ωB97X-D3(BJ) gives VOCl₃ + SiF₂ → VO(SiClF₂)Cl₂ (insertion, gas phase) (remark: a species has a lower, rearranged form) a V-Cl distance (broken bond, in the product) of 3.67 Å, a V-Cl Mayer bond order (broken bond, in the product) of 0.04, a V-Si distance (new bond in the product) of 2.42 Å, a V-Si Mayer bond order (new bond in the product) of 0.88, a Si-Cl distance (new bond in the product) of 2.02 Å and a Si-Cl Mayer bond order (new bond in the product) of 1.24.

ωB97X-D3(BJ) gives the prereaction complex for the ligand exchange VCl₄(g) + Zn(C₂H₅)₂(g) → V(C₂H₅)Cl₃(g) + Zn(C₂H₅)Cl(g) (multiplicity = 2) a V-Cl distance (bond that the reaction breaks) of 2.13 Å, a V-Cl Mayer bond order (bond that the reaction breaks) of 1.16, a Zn-C distance (bond that the reaction breaks) of 1.96 Å, a Zn-C Mayer bond order (bond that the reaction breaks) of 0.97, a V-C distance (bond that the reaction forms) of 3.85 Å and a V-C Mayer bond order (bond that the reaction forms) of 0.00.